Computed values

formula, system, theory, remark, shortest adsorbate–surface Cl–La distance [Å], shortest adsorbate–surface H–La distance [Å], shortest adsorbate–surface Si–O distance [Å], largest change in Si-Cl bond length on adsorption [Å], largest change in Si-H bond length on adsorption [Å]
SiHCl3 adsorbed on bare hexagonal La2O3(0001), "not dissociated, surface concentration 0.83E14 cm-2", r2SCAN+rVV10, "at best metastable, as a reacted form is lower in r2SCAN+rVV10", 2.98, 2.50, 1.71, 0.132, 0.047